Calculated properties

Crystal & Space group & expt. & Method & Result \\
\hline
TiReO₅(CN) & Cm & - & r2SCAN, of the electrons alone, at long wavelengths & birefringence 0.195; refractive index 2.187 \\
Li2HgSiTe4 & I-4 & - & r2SCAN, static, by perturbation theory & powder-averaged static d 55.16 pm/V; largest static d for like polarisations 75.36 pm/V \\
Cd₄ZnTe₅ & I4̄ & - & r2SCAN+rVV10 & energy of formation -0.52 eV per atom \\
K₂PtC₆Sb₂ & P3̄m1 & - & DFT-PBEsol & phonon-limited resistivity at 300 K along the best direction 15.71 μΩ cm; ratio of the highest to the lowest resistivity by direction 40.82; phonon-limited resistivity at 77 K by Ziman's formula 3.93 μΩ cm; rise of the phonon-limited resistivity with temperature at 300 K 0.446 % per K; Drude lifetime of the electrons at 300 K 19.1 fs; plasma energy in PBEsol 3.32 eV \\
LuBi(BO3)2 & R-3 & - & DFT-r2SCAN & static permittivity 18.7 \\
Rb₂PdTe₂ & Immm & - & r2SCAN, of the electrons alone, at long wavelengths & birefringence 1.345; refractive index 2.553 \\
Zn3WO6 & R3 & - & DFT-r2SCAN & mean electron mass 1.10 electron masses \\
CrSCl & F-43m & - & DFT-HSE06 & calculated band gap 2.77 eV \\
CuScSe₂ & P3m1 & - & HSE06+D3 & energy of formation -1.32 eV per atom \\
Ba₂BiNbO₆ & R3̄ & - & r2SCAN+rVV10 & net moment 0.00 μB per atom \\
NaCuCO3 & Ibca & - & DFT-HSE06 & calculated band gap 3.82 eV \\
BaBe₂(PO₄)₂ & C2/c & BaBe2(PO4)2 (minjiangite, P6/mmm): refractive index = 1.587 (single crystal, at 589 nm, in the basal plane) & r2SCAN, of the electrons alone, at long wavelengths & refractive index 1.586; birefringence 0.027 \\